Simulation summary

| formula | symmetry | theory | heat of formation [eV/atom] |
|---|---|---|---|
| C$_{15}$H$_{12}$N$_4$O$_2$ | P$\bar{1}$ | r²SCAN+rVV10 | -0.12 |
| Ca5Ni2 | C2/c | DFT-r2SCAN | -0.01 |
| LaPd$_3$Se$_4$ | Pm$\bar{3}$n | DFT-r2SCAN | -0.99 |
| Y$_3$CBi | P4/mbm | DFT-r2SCAN | -0.69 |
| Mg2TiTaN4 | P2/m | DFT-r2SCAN | -1.44 |
| GdCrSO$_6$ | P$\bar{3}$1c | r²SCAN+U | -2.23 |
| Ca$_3$CrTa$_3$N$_8$ | R$\bar{3}$m | DFT-r2SCAN | -1.30 |
| Mg$_2$MnAl$_3$ | Cmcm | DFT-r2SCAN | -0.15 |
| Sc4FeAg | C2/c | DFT-r2SCAN | -0.07 |
| Ca$_2$Mg$_3$Ag$_4$ | Cmce | DFT-r2SCAN | -0.21 |
| Na$_4$PmTb$_3$Te$_8$ | R$\bar{3}$m | r²SCAN+rVV10 | -1.57 |
| Cs$_2$NaSnOF$_5$ | I4mm | DFT-r2SCAN | -2.75 |